DFT results

Crystal, Symmetry, Case, Functional, Remark, Result
surface reaction CH2OH* → CHOH* + H* on the Ni-terminated δ-Ni2Si(100) surface (axes b < a < c), -, -, rev-vdW-DF2, this method missed its lab check, activation energy (Ea) relative to the adsorbed reactant state 0.54 eV
orthorhombic nickel monosilicide, Pnma, "Ni diffusion via vacancies, diffusion of a constituent element, unit-cell axis lengths b < a < c, rich conditions set by equilibrium with the elemental solids or by vacancy formation energies falling to zero, other compounds disregarded", RPBE on r2SCAN geometries, the same calculation in r2SCAN missed its lab check; an upper bound; diffusion in real samples may be far faster, Q with thermal equilibrium vacancies (Ni-rich limit) 4.18 eV; Q with thermal equilibrium vacancies (Si-rich limit) 3.26 eV
a free-standing (11-20) film of 3 cation layers cut from wurtzite (P63mc) AlN, -, bare, r2SCAN+rVV10, not checked against measurements, mean bond length of surface nitrogen with 3 cation neighbours 1.82 Å; average Bader charge of 3-fold coordinated surface N -2.34 e
reaction TeHI⁺(g) → TeI(g) + H⁺(g), -, -, ωB97M-V//ωB97X-D3(BJ), not checked against measurements, dissociation energy at 0 K 7.42 eV
tetragonal dinickel boride, I4/mcm, -, PBEsol + Boltzmann transport, the same calculation in r2SCAN missed its lab check, "electron mean free path in the a direction at 295 K, as the ρλ product over the electron-phonon resistivity 9.74 nm; phonon-limited electron mean free path at 295 K along the c axis, calculated as ρλ divided by the phonon-limited resistivity 9.76 nm; λe along a (current-weighted, T = 295 K) 11.2 nm; current-weighted electron mean free path along the c axis at 295 K 11.3 nm"
Si0.5Ge0.5(100)(2×1) with one H per dimer atom, -, "etch step (*Si)2GeF2 + HF(g) + H2O(g) → (*Si)GeF3 + *SiH + H2O(g) (HF breaking the Ge-Si back bond, with H2O as the proton's relay; once the site has reacted with 1 HF), 1.22 nm² cell, Ge site starting with 1.74 and 1.76 Å bonds to F and 2.39 and 2.39 Å bonds to Si", rev-vdW-DF2//r2SCAN+rVV10, not checked against measurements; a better way to the gas may need less; one random arrangement of the alloy, product desorption energy 0.37 eV
amorphous InGaZnO4 of low density (4.75 g/cm³), -, "Zn atom (neighbours O at 1.89, 1.93 and 2.01 Å; H at 1.72 Å; nearest metal Ga at 2.90 Å; 1.72 Å from the defect) at interstitial H (charge -1; as H on metal; nearest metals Zn at 1.7 Å, In at 2.2 Å, In at 2.2 Å, Ga at 2.9 Å and In at 3.3 Å)", r2SCAN ΔSCF, "not checked against measurements; a learned potential made the glass; usually not the lowest form at this charge; includes a lasting rearrangement of the glass; without the cell's charged background, about 0.2 eV higher per unit of positive charge", Zn 2p XPS binding energy shift vs. the mean over Zn atoms in the defect-free film -0.60 eV
"Si(100)-p(2×2) (clean, buckled dimers)", -, "F atom (bonded to Si of the surface; one of 2 alike) of reacted octafluorocyclobutane (split into C4F6 (with no bond to the surface) and 2 × F (on Si)), at a coverage of 0.85/nm²", r2SCAN ΔSCF on r2SCAN+rVV10 geometries, "its lab check passed, but had no case like this; other products may be lower", "F 1s core ionization energy (relative to the vacuum level of the surface with no adsorbate, calibrated using one experimental peak) 690.44 eV"
amorphous SiO2 with 4.1 OH per nm², -, "reaction O-H* + Si(NCO)4 → O-Si(NCO)3* + HNCO, 1.45 nm² cell, gas at 10 Pa", transition-state theory on optB88-vdW//r2SCAN+rVV10, r2SCAN+rVV10 missed its lab check on sticking probabilities; one patch of a glass that a learned potential made; the slab has a lower form, log10(k_−1/s⁻¹) for the reverse step at 250 °C 0.0; log10 of the reaction probability at 250 °C -9.1
the reaction SiCl3N(CH3)2* → N(CH3)2* + SiCl3* on Si-terminated NbSi2(10-12), -, -, harmonic transition-state theory on RPBE//rev-vdW-DF2, "the reactant is unbound in this method, so this means little", "log10(k1/s⁻¹), forward step, T = 200 °C -4.6; log10(k1/s⁻¹), forward step, T = 300 °C -1.6; log10(k1/s⁻¹), forward step, T = 400 °C 0.4"
alpha-AlF3, R-3c, Cr on Al's site, HSE06, -, "dNN(Cr–F) at q = +1 1.80 Å; Cr off-site displacement, q = +1 0.00 Å; dNN(Cr–F) at q = 0 1.88 Å; Cr off-site displacement, q = 0 0.00 Å; dNN(Cr–F) at q = -1 1.97 Å; Cr off-site displacement, q = -1 0.00 Å"
amorphous In-Ga-Zn oxide (In:Ga:Zn = 3:1:2), -, "O atom (bonded to 1 In, 1 Ga and 2 Zn; 3.91 Å from the defect) at an O vacancy (charge 0; the missing O was bonded to 2 In, 1 Ga and 1 Zn; nearest metals Ga at 1.5 Å, In at 1.9 Å, Zn at 2.0 Å, In at 2.6 Å and Ga at 3.0 Å)", r²SCAN, not checked against measurements; a learned potential made the glass; with the core hole its sign may differ, "ΔEB(O 1s, initial state) with respect to the pristine-film O average 0.43 eV; initial-state O 1s core-level binding energy shift relative to the same atom in the defect-free structure 0.06 eV"